Simulation summary

AgPH₂S (space group P4₁); r2SCAN meta-GGA; energy of formation -0.09 eV/atom
V₄Mn₃Al (space group Im3̄m); r2SCAN meta-GGA; energy of formation -0.17 eV/atom
Ba₃Pd(PF₆)₈ (space group Amm2); HSE06+D3; energy of formation -2.88 eV/atom
Y₃AsTe₃ (space group I4₁32); r2SCAN+rVV10; energy of formation -1.71 eV/atom
Sc3BiAs (space group Pnma); r2SCAN meta-GGA; energy of formation -0.99 eV/atom
Er₆Cu₆BeSi₅ (space group P31m); r2SCAN meta-GGA; energy of formation -0.63 eV/atom
Ni₃Nb₇O₂₀ (space group Cm); r2SCAN meta-GGA; energy of formation -2.55 eV/atom
W₃TeSe₅ (space group P6̄2m); r2SCAN+rVV10; energy of formation -0.52 eV/atom
Zn₃₆SiSe₃₅ (space group P31m); r2SCAN meta-GGA; energy of formation -0.79 eV/atom
TlW₂O₆ (space group Cmmm); r2SCAN meta-GGA; energy of formation -2.06 eV/atom
Hf2CuZnGe2 (space group Pmc21); r2SCAN meta-GGA; energy of formation -0.49 eV/atom
FeSn2 (space group I4/mcm); r2SCAN meta-GGA; energy of formation 0.13 eV/atom
ZrO(OH)₂ (space group P2₁/c); r2SCAN meta-GGA; energy of formation -2.35 eV/atom; vs experiment: ZrO(OH)2 (phase not stated): formation enthalpy = -338 kcal/mol (298 K)
HgTiTeO₆ (space group R3); r2SCAN meta-GGA; energy of formation -1.58 eV/atom
SrAl₄O₇ (space group C2/c); r2SCAN meta-GGA; energy of formation -3.32 eV/atom
BaCaCuGaO₃S (space group P4/nmm); HSE06+D3; energy of formation -2.20 eV/atom